compound	system	method	remark	Co 2p3/2 binding energy shift relative to the substrate peak [eV]
bare Co(0001)	surface Co atom (bonded to 9 Co, and to O of the adsorbate; 0.1 Å above the adsorbate-free surface's top heavy atom; one of 2 alike) beside the adsorbed product of the step OMe* → O* + CH3* (earlier: OMe is adsorbed alone), coverage 1.19 per nm²	RPBE ΔSCF on r2SCAN+rVV10 geometries	the product may have lower forms; about the mean of a spin-split line	0.05